| compound | space group | system | method | remark | mass-weighted displacement ΔQ between the charge states (+4/+3) [amu^½ Å] | largest displacement of an atom between the charge states (+4/+3) [Å] |
|---|---|---|---|---|---|---|
| monoclinic HfO2 | P21/c | interstitial Ir, net spin 1 μB at charge +4 and 0 μB at charge +3 | DD-r²SCAN | an unsure charge correction | 1.85 | 0.07 |